Calculated properties

- Fe₄Pd₁₅Ag (P4/mmm, No. 123): r2SCAN ρλ product along the least favorable axis 15.0 ×10⁻¹⁶ Ω m², transport spin polarisation 60 %
- La₆RhGe₂S₁₄ (P1, No. 1): r2SCAN elastic tensor component C44 34.5 GPa, elastic tensor component C55 36.3 GPa, elastic tensor component C66 35.5 GPa, elastic tensor component C14 -0.2 GPa, elastic tensor component C15 -0.9 GPa, elastic tensor component C16 -0.9 GPa
- Na₆ZrO₅ (I4mm, No. 107): r2SCAN EFG Vzz (Zr) 11.4 ×10²¹ V/m², asymmetry parameter η of the Zr EFG tensor 0.00, Zr NQCC (absolute value) 48.3 MHz, highest NQR transition frequency for Zr 14.5 MHz
- SrYAgSe3 (Cmcm): r²SCAN+rVV10 elastic tensor component C11 109 GPa, elastic tensor component C12 36.0 GPa, elastic tensor component C13 28.2 GPa, elastic tensor component C22 81.6 GPa, elastic tensor component C23 29.8 GPa, elastic tensor component C33 92.4 GPa
- Sr3Mn2PuO9 (P-3m1): r²SCAN+U size of the spin moment per manganese atom with spin-orbit interaction included 2.69 Bohr magnetons, size of the spin moment per plutonium atom with spin-orbit interaction included 3.12 Bohr magnetons
- Ni₃AlO₆ (P3̄m1, No. 164): HSE06 maximum absolute site-projected moment within Ni spheres 1.70 Bohr magnetons, maximum absolute site-projected moment within O spheres 0.24 Bohr magnetons
- Na3Ce2Cl8 (C2/m): HSE06 calculated band gap Eg 0.40 eV
- Sc6CoPt5 (Cmmm): r2SCAN log-log slope of magnetic moment versus volume 0.86, inverse volume compressibility 141 GPa
- CaRu4P3 (P4/mmm), 99Ru Mössbauer spectrum: r2SCAN isomer shift at Ru nuclei with respect to a metallic Ru absorber -0.47 mm/s, nuclear quadrupole coupling constant of ruthenium 0.20 mm/s, EFG Vzz (Ru) 2.60 ×10²¹ V/m², asymmetry parameter η of the Ru EFG tensor 0.45
- KGaP₂S₇ (C2, No. 5): r2SCAN splitting of the top two valence bands 0.12 eV
- Sr₂BiNbO₆ (P4mm, No. 99): r2SCAN bismuth 6s occupation number per atom 1.7, centre of gravity of the occupied Bi 6s states with respect to the top of the valence band -8.60 eV, bismuth 6p occupation number per atom 1.3, centre of gravity of the occupied Bi 6p states with respect to the top of the valence band -4.99 eV, niobium 4d occupation number per atom 2.6, centre of gravity of the occupied Nb 4d states with respect to the top of the valence band -5.19 eV
- Ta₂Cr₃Ge (P6₃/mmc, No. 194): r2SCAN tantalum 5d occupation number per atom 4.0, centroid of the occupied Ta 5d PDOS (EF = 0) -2.38 eV, chromium 3d occupation number per atom 5.2, centroid of the occupied Cr 3d PDOS (EF = 0) -2.10 eV, germanium 4s occupation number per atom 1.2, centroid of the occupied Ge 4s PDOS (EF = 0) -10.07 eV
- Ba₃Mn₃N₅ (P1̄, No. 2): r2SCAN convex hull distance ΔE_hull 62 meV atom⁻¹, crystal binding energy relative to isolated atoms 4.33 eV per atom, density 5.72 g/cc
- W₃Pt₁₁ (Amm2, No. 38): r2SCAN W 5d PDOS at EF (states/eV/W atom) 0.83, Pt 5d PDOS at EF (states/eV/Pt atom) 0.50
- CsK2TiF6 (P21/c): r²SCAN+U cesium 5p occupation number per atom 5.9, centre of gravity of the occupied Cs 5p states with respect to the top of the valence band -9.27 eV, potassium 3p occupation number per atom 6.0, centre of gravity of the occupied K 3p states with respect to the top of the valence band -14.09 eV, titanium 3d occupation number per atom 1.9, centre of gravity of the occupied Ti 3d states with respect to the top of the valence band -3.60 eV
- MgRuAs (P6̄2m, No. 189): r2SCAN unscreened intraband plasma energy 2.92 eV, minimum principal-axis bare plasma energy ħω_p,min 1.91 eV, lowest-energy plasmon 19.44 eV, opaque-surface solar absorptance α_sol 47 %, VLT (10 nm film) 30 %, bandwidth of hyperbolic dispersion 0.08 eV